Simulation summary

[r2SCAN] AlMnNi2 (P4/mmm, No. 123): site moments (Ni) = 0.62 μB, site moments (Mn) = 3.63 μB, site moments (Al) = -0.05 μB
[r2SCAN] GaMn5Ti6 (Immm, No. 71): site moments (Ga) = -0.05 μB
[r2SCAN] MgTaCo4 (F-43m): site moments (Mg) = -0.05 μB, site moments (Ta) = -0.41 μB, site moments (Co) = 1.54 μB
[r2SCAN] NiCuIO6 (P4_2nm, No. 102): site moments (Cu) = 0.93 μB, site moments (Ni) = -1.38 μB
[r2SCAN] MoW3V6 (P2_1/m, No. 11): site moments (Mo) = -0.05 μB
[r2SCAN] EuNa2F6 (Amm2, No. 38): site moments (Eu) = 5.57 μB
[r2SCAN] Al2IrNiMn4 (P-4m2, No. 115): site moments (Ni) = 0.36 μB, site moments (Ir) = 0.12 μB
[r2SCAN] PtLaCa2 (Cmcm, No. 63): site moments (La) = 0.08 μB
[r2SCAN] Ga4Fe3Hf2 (Fmmm, No. 69): site moments (Hf) = -0.35 μB, site moments (Ga) = -0.04 μB
[r²SCAN+rVV10] NpPb2Li2O6 (P-3, No. 147): site moments (Np) = 1.03 μB, site moments (O) = -0.04 μB
[r²SCAN+rVV10] V2CrAg2Te6 (C2/m, No. 12): site moments (Cr) = 3.20 μB, site moments (V) = 2.01 μB
[r²SCAN+U+rVV10] NiNaCs2Br6 (P-3m1, No. 164): site moments (Ni) = 1.45 μB, site moments (Br) = -0.06 μB